{"formula": "β-plumbic oxide", "sg": "P4_2/mnm", "xc": "MS2", "ΔE_f [eV atom⁻¹]": -0.85, "measured": "formation enthalpy = -277.4 kJ/mol (plattnerite, 298.15 K)"}
{"formula": "trigonal Cs3Bi2I6Cl3", "sg": "P-3m1", "xc": "optB88-vdW", "ΔE_f [eV atom⁻¹]": -1.24}